Computed values

Q: What does r²SCAN+rVV10 give for PbSnS₂ in Amm2 (+1% equibiaxial strain in (001), other strain components zero)?
A: The directionally averaged hole effective mass (harmonic mean) is 0.226 mₑ, the strain energy is 2.064 meV atom⁻¹ and the average of the two in-plane principal stresses (tension taken as positive) is 1.302 GPa.